First-principles data

Q: What does r²SCAN give for ZrZnGa22As24 in I-4m2, no. 119?
A: The density is 5.25 g/cm³, the energy above competing phases is 38 meV/atom and the cohesive energy is 3.33 eV/atom.

Task: estimate the r²SCAN result for Gd2Bi4O9 in Ibam, no. 72.
Answer: density 8.31 g/cm³, energy above competing phases 38 meV/atom and cohesive energy 4.94 eV/atom

Task: estimate the r2SCAN+rVV10 result for Sr2Mg3Se5 in R-3m, no. 166.
Answer: density 4.43 g/cm³, energy above competing phases 58 meV/atom and cohesive energy 4.07 eV/atom

Q: What does r2SCAN+U give for KNaMo3O10 in Pnma, no. 62?
A: The density is 3.95 g/cm³ and the energy above competing phases is 27 meV/atom.

Q: What does r²SCAN give for Ta4InGaSnC2 in P3m1, no. 156?
A: The density is 12.10 g/cm³, the cohesive energy is 6.61 eV/atom and the states at Fermi level is 0.402 per eV per atom.

Measurements on LiCaGaN2 (monoclinic) find a density of 4.042 g/cm³ (173 K, calculated from X-ray cell).
Q: What does r2SCAN+rVV10 give for LiCaGaN2 in P21/c?
A: The density is 4.14 g/cm³ and the cohesive energy is 4.21 eV/atom.

Q: What does r²SCAN give for Sr3Bi2O6 in R-3, no. 148?
A: The density is 6.41 g/cm³, the energy above competing phases is 54 meV/atom and the cohesive energy is 4.68 eV/atom.

Task: estimate the r2SCAN+rVV10 result for Ba2In2Bi3 in C2/m, no. 12.
Answer: density 7.15 g/cm³, energy above competing phases 14 meV/atom, cohesive energy 3.17 eV/atom and states at Fermi level 0.19 per eV per atom

Task: estimate the r2SCAN+rVV10 result for CsTlBaPt2Ir4B7N7Te12 in P3, no. 143.
Answer: density 6.90 g/cm³, energy above competing phases 99 meV/atom and cohesive energy 5.29 eV/atom

Task: estimate the r²SCAN result for YBeAlO4 in Pnma.
Answer: density 4.29 g/cm³, energy above competing phases 53 meV/atom and cohesive energy 6.65 eV/atom

Task: estimate the r²SCAN result for Ta4InB4 in Cmcm, no. 63.
Answer: density 12.74 g/cm³, energy above competing phases 86 meV/atom, cohesive energy 7.25 eV/atom and states at Fermi level 0.29 per eV per atom

Task: estimate the GGA-PBEsol result for KZr2O2N in P-3m1, no. 164.
Answer: density 5.61 g/cm³, energy above competing phases 33 meV/atom and states at Fermi level 0.24 per eV per atom

Q: What does r²SCAN give for LiAlC in P4/nmm, no. 129?
A: The density is 2.24 g/cm³, the energy above competing phases is 141 meV/atom and the cohesive energy is 4.35 eV/atom.

Q: What does r2SCAN+rVV10 give for Na6Li6MgO7 in R-3, no. 148?
A: The density is 2.31 g/cm³, the energy above competing phases is 168 meV/atom and the cohesive energy is 3.57 eV/atom.

Task: estimate the r2SCAN+rVV10 result for La2PbBi in Pmmn, no. 59.
Answer: density 8.26 g/cm³, energy above competing phases 8 meV/atom, cohesive energy 4.57 eV/atom and states at Fermi level 0.49 per eV per atom

Q: What does r2SCAN+rVV10 give for LaGe30MoTe32 in R3m, no. 160?
A: The density is 6.16 g/cm³, the energy above competing phases is 89 meV/atom, the cohesive energy is 3.38 eV/atom and the states at Fermi level is 0.17 per eV per atom.